At the DFT-HSE06 level, CaO2 [I4/mmm] shows a magnetic moment of 0.00 μB/atom.